Compound, Symmetry, Case, Theory, Result, lab value
ScZr4Os5 (13-2), C2/m, -, r²SCAN, work function 3.53 eV, -
PtP2, Pa-3, temperature: 300, "Boltzmann equation in PET-MAD, on a structure that the potential relaxed and DFT didn't", "mean phonon thermal conductivity κ_ph at 300 K from the Peierls-Boltzmann equation with a learned interatomic potential 47.45 W m⁻¹ K⁻¹; lattice thermal conductivity (LTC) along the highest-LTC direction, MLFF-based BTE, 300 K 47.45 W m⁻¹ K⁻¹; Boltzmann-transport lattice thermal conductivity κ_l along the poorest-conducting direction at 300 K from a machine-learned force field 47.45 W m⁻¹ K⁻¹; ratio of κ_L along the most conductive direction to that along the least conductive at 300 K (Boltzmann transport, ML interatomic potential) 1.00; average lattice thermal conductivity without isotope scattering at 300 K from the Boltzmann transport equation with a machine-learned interatomic potential 48.77 W m⁻¹ K⁻¹; phonon ⟨Γ/ω⟩ at 300 K (MLIP, BTE) 0.30 %", "thermal conductivity 0.26 W/(cm K) (polycrystal, 300 K, hot-pressed sample)"
Na8SrCaFe6(PO4)8, P-1, -, r2SCAN+U, mean atomic volume 11.8 A^3/atom, -
Ga4SiSe4 (310), I-4, -, r²SCAN, E_surf 0.63 J/m2, -
CsIO3, R3m, -, r²SCAN, compression modulus 23 GPa, -
SrBe3O4, P-62c, -, r²SCAN, density 3.65 g/cm³; energy relative to the most stable decomposition products -10 meV atom⁻¹; cohesive energy E_c 6.06 eV atom⁻¹, -
4H-GaSe, -, -, HSE06+D3, ΔH_f -0.67 eV atom⁻¹, GaSe (phase not stated): formation enthalpy -38 kcal/mol (298 K)
VTcN, P4/nmm, -, r²SCAN, modulus of elasticity in shear 180 GPa; Young modulus 445 GPa, -